{"formula": "VPt2SSe5", "sg": "Cm", "xc": "DFT-r2SCAN", "remark": "doubtful: it includes the strain energy of another functional's geometry", "formation energy [eV/atom]": -0.56}
{"formula": "Zr2Ge", "sg": "I4/mcm", "xc": "DFT-HSE06", "remark": "doubtful: it includes the strain energy of another functional's geometry", "formation energy [eV/atom]": -0.84}
{"formula": "TiTaMo3", "sg": "Fmm2", "xc": "DFT-r2SCAN", "formation energy [eV/atom]": -0.07}
{"formula": "CaSn2S5", "sg": "Pmmn", "xc": "N12", "remark": "doubtful: it includes the strain energy of another functional's geometry", "formation energy [eV/atom]": -0.69}
{"formula": "Ta5Mo3", "sg": "P4/mmm", "xc": "BEEF-vdW", "remark": "doubtful: it includes the strain energy of another functional's geometry", "formation energy [eV/atom]": -0.16}
{"formula": "BaSrTl4O4", "sg": "P2/m", "xc": "SevenNet-0+D3(BJ) (machine-learned potential)", "formation energy [eV/atom]": -1.49}
{"formula": "NbSe3", "sg": "P21/m", "xc": "rev-vdW-DF2", "formation energy [eV/atom]": -0.68}
{"formula": "Pt5AgZn6", "sg": "Cmmm", "xc": "WC", "remark": "doubtful: it includes the strain energy of another functional's geometry", "formation energy [eV/atom]": -0.48}
{"formula": "Ba3Sr3Mg2", "sg": "Immm", "xc": "DFT-HSE06", "remark": "doubtful: it includes the strain energy of another functional's geometry", "formation energy [eV/atom]": -0.03}
{"formula": "CuBiSF2", "sg": "Cmcm", "xc": "DFT-PBEsol", "formation energy [eV/atom]": -1.33}
{"formula": "Ru6CoRhAl8", "sg": "Cmmm", "xc": "DFT-PBEsol", "formation energy [eV/atom]": -0.70}
{"formula": "Ag3AlGa2S6", "sg": "P31m", "xc": "PET-OMAD-S (machine-learned potential)", "formation energy [eV/atom]": -0.52}
{"formula": "HfZrNb2Se6Te2", "sg": "Pm", "xc": "rVV10", "formation energy [eV/atom]": -0.89}
{"formula": "Mg2CdHgSeTe3", "sg": "Pm", "xc": "DFT-r2SCAN", "formation energy [eV/atom]": -0.76}
{"formula": "BaSe2S", "sg": "P-421m", "xc": "SevenNet-l3i5 (machine-learned potential)", "formation energy [eV/atom]": -1.01}
{"formula": "MgZn3SeTe3", "sg": "Cm", "xc": "DFT-PBEsol", "formation energy [eV/atom]": -0.55}
{"formula": "Pt2AgAuGa4", "sg": "Pm", "xc": "r²SCAN+SOC", "remark": "doubtful: it includes the strain energy of another functional's geometry", "formation energy [eV/atom]": -0.41}
{"formula": "V2MnBr6", "sg": "C2/m", "case": "sheet, 1-layer slab", "xc": "PET-OMat-S (machine-learned potential)", "remark": "not the ground state; doubtful: it includes the strain energy of another functional's geometry", "formation energy [eV/atom]": -0.98}
{"formula": "Sc2Pt3Sn", "sg": "P-3m1", "xc": "DFT-r2SCAN", "formation energy [eV/atom]": -1.09}
{"formula": "ZnSnO3", "sg": "R32", "xc": "WC", "remark": "doubtful: it includes the strain energy of another functional's geometry", "formation energy [eV/atom]": -1.58}
{"formula": "Li3PSe4", "sg": "Pmn21", "xc": "DFT-r2SCAN", "formation energy [eV/atom]": -0.90}
{"formula": "CaSb", "sg": "P63/mmc", "xc": "DFT-HSE06", "remark": "doubtful: it includes the strain energy of another functional's geometry", "formation energy [eV/atom]": -0.99}
{"formula": "Ni2Mo3O8", "sg": "P63mc", "xc": "DFT-PBEsol", "remark": "doubtful: a label or description may not fit the structure that was computed", "formation energy [eV/atom]": -1.59}
{"formula": "Cu3AgTiTe4", "sg": "I222", "xc": "PET-OMat-S (machine-learned potential)", "formation energy [eV/atom]": -0.28}